Computed values

At the DFT-PBE level, the A-type Sc2O3 (0001) surface (16.6 Å film) (remark: doubtful: it includes the strain energy of another functional's geometry) shows a surface energy of 0.36 J/m².
At the DFT (LDA) level, the Ca1 Sb2 Zn2 (11-20) surface in P-3m1 (4.4 Å film) shows a surface energy of 0.65 J/m².
At the DFT-PBE level, the C1 Ge1 Se1 Zn1 (11-20) surface in R3m (7.1 Å film) shows a surface energy of 0.55 J/m².
At the PET-MAD-S 1.6 (machine-learned potential) level, the (0001) surface of dhcp Pd in P63/mmc (4.5 Å film) shows a surface energy of 1.60 J/m². In the lab, Pd (fcc, Fm-3m) shows a mean surface energy of 2.1 J/m².
At the DFT (LDA) level, the Bi1 S1 Sb1 Te2 (010) surface in Pm (6.3 Å film) shows a surface energy of 0.52 J/m².
At the WC level, the (110) surface of Ta in Im-3m (4.6 Å film) (remark: doubtful: it includes the strain energy of another functional's geometry) shows a surface energy of 2.58 J/m². Experiment gives Ta (bcc, Im-3m) a mean surface energy of 2.9 J/m² (best value, extrapolated to 0 K).
According to DFT-PBE, the Hf1 Si6 Ta2 (001) surface in C222 (6.6 Å film) (remark: doubtful: it includes the strain energy of another functional's geometry) has a surface energy of 2.40 J/m².
At the DFT-PBEsol level, the rock-salt CaTe (110) surface (6.7 Å film) shows a surface energy of 0.74 J/m².
At the DFT-PBEsol level, the ordered Ta0.5Nb0.5C (010) surface in C2/m (6.3 Å film) shows a surface energy of 3.54 J/m².
According to DFT-PBE, the Al1 Cd1 In1 O4 (11-20) surface in R3m (5.0 Å film) has a surface energy of 0.90 J/m².
According to DFT-PBEsol, the (11-20) surface of CoCuSn in P63/mmc (4.2 Å film) has a surface energy of 0.92 J/m².
According to PET-MAD-S 1.6 (machine-learned potential), the Bi2 Pt1 (100) surface in I4/mmm (6.8 Å film) has a surface energy of 0.50 J/m².